Simulation summary

At the DFT-r2SCAN level, Pr5Sn3 in I4/mcm shows a μ_net without 4f moments of 3.31 μB per formula unit, a magnetization excluding 4f moments of 0.15 T and a P(E_F) in % without 4f magnetic moments of 44.